Calculated properties

With DFT-r2SCAN, we obtain for ScPt2In7 (I4/mmm) a CIELAB lightness L* of 82, an a* coordinate in CIELAB color space of -1, a CIELAB b* of 2 and a C* of 2.

Calculations on PdCu3Al2 (Fddd) with DFT-r2SCAN yield a formation energy of -0.38 eV/atom.

With DFT-r2SCAN, we obtain for Ti4Ir3Cu (Fmmm) a magnitude of the Cu quadrupole coupling constant of 19.9 MHz and a highest pure quadrupole resonance frequency of copper of 10.1 MHz.

With DFT-r2SCAN, we obtain for Sc2Pt2InAl3 (Cm) a n(In 5p) per atom summed over filled states of 2.4, an occupied In 5p band center relative to the Fermi level of -3.23 eV, a n(Al 3p) per atom summed over filled states of 2.3 and an occupied Al 3p band center relative to the Fermi level of -3.35 eV.

Calculations on BaSrRh2N2 (P-4m2) with DFT-r2SCAN yield a λ at the reflectance dip of 520 nm and a dip reflectance of 27 %.

With DFT-r2SCAN, we obtain for La6Ir2C (P21/c) a mean La Bader volume of 27.6 Å3, a mean Ir Bader volume of 35.7 Å3 and a mean C Bader volume of 17.6 Å3.

Calculations on MgCo2(PO4)2F2 (P-1) with r2SCAN+U yield an EFG Vzz (F) of 8.42 ×10²¹ V/m² and a ηQ(F) of 0.83.

Calculations on Ca3Ni2As3 (Cmcm) with DFT-r2SCAN yield a shortest Ni–As distance of 2.35 Å, a shortest Ca–As distance of 2.91 Å and a shortest Ca–Ni distance of 3.01 Å.

With DFT-r2SCAN, we obtain for NdIr2B2 (Fddd) an imaginary dielectric function ε2 (interband only) at 3 eV of 16 and an imaginary dielectric function ε2 (interband only) at 5 eV of 8.3.

Calculations on SrScRuO6 (P312) with DFT-r2SCAN yield a magnetic polarization J of 0.091 T and a spin polarization of the density of states at the Fermi level of 100 %.

With r2SCAN+rVV10, we obtain for PtRh3Se8 (C2/m) a Drude plasma frequency of 3.93 eV, a Fermi velocity vF (rms) of 5.04 ×10⁵ m/s, a bulk resistivity × electron mean free path of 17.7 ×10⁻¹⁶ Ω m², a minimum plasma energy ħω_p of 3.24 eV, a highest plasma frequency ωp in any direction of 4.26 eV and a best-axis ρλ of 15.6 ×10⁻¹⁶ Ω m².

Calculations on Ti2CrPt (P4/mmm) with DFT-r2SCAN yield a net spin moment of 0.10 μB per atom.

With r2SCAN+rVV10, we obtain for Y8BTe3Se3 (R-3m) a Drude plasma frequency of 2.28 eV, a Fermi velocity vF (rms) of 3.11 ×10⁵ m/s, a bulk resistivity × electron mean free path of 32.8 ×10⁻¹⁶ Ω m², a minimum plasma energy ħω_p of 1.74 eV, a highest plasma frequency ωp in any direction of 2.50 eV and a best-axis ρλ of 27.9 ×10⁻¹⁶ Ω m².

Calculations on Ca2AuZn (P21/m) with DFT-r2SCAN yield an elastic modulus c11 of 64.9 GPa, an elastic modulus c12 of 36.3 GPa, an elastic modulus c13 of 30.4 GPa, an elastic modulus c22 of 70.3 GPa, an elastic modulus c23 of 36.0 GPa and an elastic modulus c33 of 53.7 GPa.

Calculations on cubic strontium zirconium trioxide (Pm-3m) with DFT-r2SCAN yield an elastic modulus c11 of 342 GPa, an elastic modulus c12 of 78.6 GPa and an elastic modulus c44 of 79.7 GPa.

Calculations on SrMnCr2O8 (P-3m1) with r2SCAN+U yield a μ_Mn of 4.09 μB and a μ_Cr of 0.15 μB.

With r2SCAN + spin-orbit coupling, we obtain for trisilicon octachloride (F-43c) a bandgap (r2SCAN, SOC included) of 5.17 eV.

With r2SCAN+U, we obtain for Sr4Mn3O10 (Cmce) an energy above the hull (EAH) of 4 meV atom⁻¹ and a calculated density of 5.24 g/cc.

Calculations on RbKMnCl4 (P21/m) with r2SCAN+U+rVV10 yield an electron effective mass in a direction tilted 9 degrees from the c axis of 0.69 m₀ and an electron effective mass perpendicular to that direction of 0.58 m₀.

Calculations on Tl3SCl (C2/m) with r2SCAN+rVV10 yield a calculated direct band gap with SOC of 1.08 eV.

Calculations on CaFe2O4-type magnesium aluminium oxide with GW (G0W0 from r2SCAN) yield a calculated bandgap energy of 8.73 eV.

With DFT-r2SCAN, we obtain for In2GaSn (P4/mmm) a n(Ga 4p) per atom summed over filled states of 1.7, an occupied Ga 4p band center relative to the Fermi level of -3.71 eV, a n(Sn 5s) per atom summed over filled states of 1.5, an occupied Sn 5s band center relative to the Fermi level of -6.49 eV, a n(Sn 5p) per atom summed over filled states of 2.2 and an occupied Sn 5p band center relative to the Fermi level of -3.25 eV.

With DFT-r2SCAN, we obtain for La2MgGa (P4/mmm) a magnitude of the Mg quadrupole coupling constant of 1.95 MHz, a highest pure quadrupole resonance frequency of magnesium of 0.586 MHz, an EFG Vzz (Ga) of 0.89 ×10²¹ V/m², a ηQ(Ga) of 0.00, a magnitude of the Ga quadrupole coupling constant of 3.69 MHz and a highest pure quadrupole resonance frequency of gallium of 1.85 MHz.

With DFT-r2SCAN, we obtain for Ag3NiSb3S8 (R-3m) an elastic modulus c11 of 124 GPa, an elastic modulus c12 of 50.3 GPa, an elastic modulus c13 of 52.0 GPa, an elastic modulus c33 of 92.4 GPa, an elastic modulus c44 of 25.6 GPa and an elastic modulus c14 of -6.6 GPa.

Calculations on CdZnSeS (P3m1) with DFT-r2SCAN yield a Pugh's ductility index (B/G) of 2.87, a longitudinal acoustic velocity of 4.26 km/s, a transverse wave speed cT of 2.08 km/s, a Debye sound velocity vD of 2.34 km/s, a ΘD of 241 K and a minimum phonon thermal conductivity of 0.56 W/(m K).

With r2SCAN+rVV10, we obtain for KLiPbSe2 (C2/m) a formation energy of -1.06 eV/atom.

Calculations on Ba2FeTeO6 (I4/mmm) with DFT-HSE06 yield a calculated minimum direct band gap of 2.10 eV and a calculated band-gap energy (incl. SOC) of 1.72 eV.

Calculations on K2Na3InCl6 (C2/m) with r2SCAN+rVV10 shifted to the HSE06 gap yield a static index of refraction (electronic only) of 1.72, a high-frequency dielectric constant ε∞ of 2.97, a refractive index n (λ = 589 nm) of 1.77, an optical anisotropy Δn in the long-wavelength limit of 0.011, a birefringence at 589 nm of 0.008 and a constringence of 22.

With DFT-r2SCAN, we obtain for VMoFe2 (P4/mmm) a bulk modulus B of 168 GPa.

With r2SCAN+rVV10, we obtain for Rb2CdPH (P21/m) an energy above the hull (EAH) of 36 meV atom⁻¹, a cohesive energy of 2.13 eV/atom and a calculated density of 3.67 g/cc.

With DFT-HSE06, we obtain for C12H10B2N2O2 (P21/c) a calculated bandgap energy of 4.09 eV.

With DFT-r2SCAN, we obtain for Ca3Rh7Ga2 (R-3m) a product of resistivity and electron mean free path along the least favourable axis of 46.7 ×10⁻¹⁶ Ω m².